a free-standing (101) film of 6 cation layers cut from anatase (I41/amd) TiO2, 2×1 cell, bare, doped with 2 Nd for Ti and 1 O vacancy per 39 Å² cell, dopants in the outermost cation layer by PBEsol on r²SCAN+rVV10 geometries (remark: the same calculation in r2SCAN+rVV10 missed its lab check) -> segregation energy from the film center, negative if favorable -0.194 eV per Nd
a free-standing (001) film of 6 cation layers cut from monoclinic (P21/c) Hf0.5Zr0.5O2, Hf and Zr in alternate planes, 2×1 cell, bare, doped with 2 Nd for Hf and 1 O vacancy per 53 Å² cell, dopants in the outermost cation layer at the face with the lower vacuum level before doping by one-shot HSE06 on r²SCAN+rVV10 orbitals and geometries (remark: the same calculation in r2SCAN+rVV10 missed its lab check; includes a lasting rearrangement of the host) -> segregation energy from the film center, negative if favorable -0.867 eV per Nd
a free-standing (100) film of 6 cation layers cut from polar orthorhombic (Pca21) ZrO2, polar axis c, 1×2 cell, bare, doped with 2 Nd for Zr and 1 O vacancy per 51 Å² cell, dopants in the second cation layer by PBEsol on r²SCAN+rVV10 geometries (remark: the same calculation in r2SCAN+rVV10 missed its lab check; the doped film is only metastable with the dopants in the middle) -> segregation energy from the film center, negative if favorable -0.049 eV per Nd
polar o-phase (Pca21) HfO₂ (100) film with 6 layers of metal ions and vacuum on both sides, polar axis along c, 1×2 supercell, clean surfaces, 2 Nd substituting for Hf in the outermost cation layer, 1 O vacancy, both per 51 Å² supercell by one-shot HSE06 on r²SCAN+rVV10 orbitals and geometries (remark: the same calculation in r2SCAN+rVV10 missed its lab check; the doped film is only metastable; includes a lasting rearrangement of the host; the doped film is only metastable with the dopants in the middle; includes a rearrangement of a face with the dopants in the middle) -> segregation energy from the film center, negative if favorable -0.884 eV per Nd